Calculated properties

TPSSh run on triclinic CuCd2As2O8 [P-1] finished: largest spin moment on one atom = 0.684 μB
SCAN run on cubic Ca2ZrMnO6 [Fm-3m], on the lattice of Sr2ZrMnO6 finished: largest spin moment on one atom = 2.675 μB